regular Si-Si bond with added F near the interface of nitrided SiO2 on Si(001), 1.2 Å into the Si from interface 1; HSE06 (remark: one site in one model; not checked against measurements); Eb (positive if bound) vs. F_i at a depth of 8.7 Å in Si, at EF = Ev(Si) 1.54 eV; binding energy with respect to the fluorine interstitial 8.7 Å deep in the silicon (positive when bound) for a Fermi level in the middle of the silicon band gap 1.54 eV; binding energy relative to interstitial F at a depth of 8.7 Å in the Si (positive if bound) with the Fermi level at the Si conduction band minimum 1.46 eV